Simulation summary

crystal; symmetry; case; theory; remark; result
ordered MgS0.5Se0.5; #166; -2.4% biaxial strain parallel to (11-20); PET-OMat-S (machine-learned potential); -; "ΔE vs. the undeformed cell 10.54 meV atom⁻¹; average in-plane normal stress (+ tensile, − compressive) -3.758 GPa"
Al8Cu3Ir; #21; -1.5% biaxial strain parallel to (010); PET-OMAD-S (machine-learned potential); -; "ΔE vs. the undeformed cell 3.406 meV atom⁻¹; average in-plane normal stress (+ tensile, − compressive) -2.594 GPa"
spinel Lu2MgS4; -; +3.6% biaxial strain parallel to (001); PET-OMat-S (machine-learned potential); -; "ΔE vs. the undeformed cell 13.93 meV atom⁻¹; average in-plane normal stress (+ tensile, − compressive) 2.593 GPa"
Zn4S3O; #8; +2.4% biaxial strain parallel to (010); PET-OMAD-S (machine-learned potential); -; "ΔE vs. the undeformed cell 9.233 meV atom⁻¹; average in-plane normal stress (+ tensile, − compressive) 3.510 GPa"
Sb; -; sheet, +1% biaxial strain in its plane; MS2; -; "ΔE vs. the undeformed cell 2.142 meV atom⁻¹; average in-plane stress σ2D (+ tensile, − compressive) 0.660 N/m"
Ge3Si; P-4m2; +2% uniaxial strain along [001], other dimensions held; PBEsol; -; "ΔE vs. the undeformed cell 3.315 meV atom⁻¹; uniaxial stress (tension positive) 2.480 GPa"
Ga3InAl2Sb6; #157; biaxially strained by +2.4% in the (0001) plane, cell otherwise fixed; PBEsol; -; "ΔE vs. the undeformed cell 12.30 meV atom⁻¹; average in-plane normal stress (+ tensile, − compressive) 2.676 GPa"
GaZn3; #71; +2% biaxial strain parallel to (001); MACE-MPA-0 (machine-learned potential); -; "ΔE vs. the undeformed cell 2.160 meV atom⁻¹; average in-plane normal stress (+ tensile, − compressive) 0.941 GPa"
Zn2CdSeTe2; #8; biaxially strained by +2.4% in the (010) plane, cell otherwise fixed; Stillinger-Weber (force field); -; "ΔE vs. the undeformed cell 13.14 meV atom⁻¹; average in-plane normal stress (+ tensile, − compressive) 2.966 GPa"
AlGaInP3; #156; -1% biaxial strain parallel to (0001); PBE; -; "ΔE vs. the undeformed cell 2.264 meV atom⁻¹; average in-plane normal stress (+ tensile, − compressive) -1.623 GPa"
ordered WSe1.75Te0.25; #6; -1.6% biaxial strain parallel to (001); PBE+D3(BJ); -; "ΔE vs. the undeformed cell 7.606 meV atom⁻¹; average in-plane normal stress (+ tensile, − compressive) -3.761 GPa"
VNb2TaO8; P2/m; -1.5% biaxial strain in the (100) plane, other dimensions held; MACE-MPA-0 (machine-learned potential); -; "ΔE vs. the undeformed cell 6.111 meV atom⁻¹; average in-plane normal stress (+ tensile, − compressive) -5.473 GPa"
Si2N2O; Cmc21; +2.4% biaxial strain in the (010) plane; MACE-MPA-0 (machine-learned potential); -; "ΔE vs. the undeformed cell 15.16 meV atom⁻¹; average in-plane normal stress (+ tensile, − compressive) 8.240 GPa"
Co3Sn2; R-3m; +3% biaxial strain in the (0001) plane; SevenNet-0 (machine-learned potential); -; "ΔE vs. the undeformed cell 14.19 meV atom⁻¹; average in-plane normal stress (+ tensile, − compressive) 4.570 GPa"
ordered In0.5Ga0.5P0.25Sb0.75; #38; +2.4% biaxial strain parallel to (001); PBE+D3; -; "ΔE vs. the undeformed cell 6.611 meV atom⁻¹; average in-plane normal stress (+ tensile, − compressive) 1.525 GPa"
Ba2ZrTiO6; Amm2; -2% biaxial strain in the (100) plane; PET-MAD-S 1.6+D3(BJ) (machine-learned potential); -; "ΔE vs. the undeformed cell 9.535 meV atom⁻¹; average in-plane normal stress (+ tensile, − compressive) -5.717 GPa"
WS2; #194; biaxially strained by -3% in the (0001) plane, cell otherwise fixed; LDA; -; "ΔE vs. the undeformed cell 33.68 meV atom⁻¹; average in-plane normal stress (+ tensile, − compressive) -10.96 GPa"
AlIrRuTi; #99; ε = +3% along [001], all other strain components zero; PBE; doubtful; ΔE vs. the undeformed cell 14.94 meV atom⁻¹
ordered Sc0.75Al0.25N; #166; ε = -2.4% along [0001], all other strain components zero; PET-MAD-S 1.6+D3(BJ) (machine-learned potential); -; "ΔE vs. the undeformed cell 9.115 meV atom⁻¹; uniaxial stress (tension positive) -11.98 GPa"
ordered Sn0.375Si0.625; #160; +1% biaxial strain parallel to (0001); PET-OMat-S (machine-learned potential); -; "ΔE vs. the undeformed cell 2.101 meV atom⁻¹; average in-plane normal stress (+ tensile, − compressive) 1.298 GPa"
Sn2Pb2RbCsO7; #143; uniaxial strain ε = +3% along [1-100]; PBEsol; doubtful: the cells may differ in a second way, such as a distortion that only some of them made, so their differences needn't come from the stated change; "ΔE vs. the undeformed cell 1.400 meV atom⁻¹; uniaxial stress (tension positive) 1.400 GPa"
ordered Ba0.5Sr0.5TiO3; #44; +1.5% biaxial strain parallel to (001); rigid-ion Morse (force field); doubtful; "ΔE vs. the undeformed cell 5.923 meV atom⁻¹; average in-plane normal stress (+ tensile, − compressive) 4.952 GPa"
Ruddlesden-Popper TiSr2O4; -; +1.5% biaxial strain parallel to (100); PBEsol; -; "ΔE vs. the undeformed cell 5.318 meV atom⁻¹; average in-plane normal stress (+ tensile, − compressive) 4.117 GPa"
Sc3Al2N5; I4/mmm; +1.12% shear strain between [110] and [001]; CHGNet 0.3.0 (machine-learned potential); -; "ΔE vs. the undeformed cell -0.373 meV atom⁻¹; shear stress 0.808 GPa"
CrInO3; #161; -2% biaxial strain parallel to (10-10); MACE-MPA-0 (machine-learned potential); -; "ΔE vs. the undeformed cell 7.883 meV atom⁻¹; average in-plane normal stress (+ tensile, − compressive) -5.541 GPa"
SnHfSr2O6; #87; uniaxial strain ε = -2% along [110]; SevenNet-l3i5 (machine-learned potential); -; "ΔE vs. the undeformed cell 4.094 meV atom⁻¹; uniaxial stress (tension positive) -4.805 GPa"
ordered CdS0.5Te0.5; #8; biaxially strained by +3% in the (010) plane, cell otherwise fixed; PBEsol; -; "ΔE vs. the undeformed cell 15.55 meV atom⁻¹; average in-plane normal stress (+ tensile, − compressive) 2.900 GPa"
AgLaSTe; #14; -0.8% biaxial strain parallel to (010); PBE; -; "ΔE vs. the undeformed cell 0.966 meV atom⁻¹; average in-plane normal stress (+ tensile, − compressive) -0.723 GPa"
rhombohedral Al4C3; -; uniaxial strain ε = +2.4% along [1-100]; MACE-MPA-0 (machine-learned potential); -; "ΔE vs. the undeformed cell 4.280 meV atom⁻¹; uniaxial stress (tension positive) 4.963 GPa"
Ba2LaNbO6; C2/m; -3% biaxial strain in the (001) plane, other dimensions held; PBE; -; "ΔE vs. the undeformed cell 25.64 meV atom⁻¹; average in-plane normal stress (+ tensile, − compressive) -8.867 GPa"
LaNdBi2; R-3m; -3% biaxial strain in the (0001) plane; PET-OMat-S (machine-learned potential); -; "ΔE vs. the undeformed cell 12.19 meV atom⁻¹; average in-plane normal stress (+ tensile, − compressive) -1.854 GPa"
Mg2ZnO3; Immm; +2% biaxial strain in the (010) plane; rigid-ion Morse (force field); -; "ΔE vs. the undeformed cell 7.095 meV atom⁻¹; average in-plane normal stress (+ tensile, − compressive) 5.739 GPa"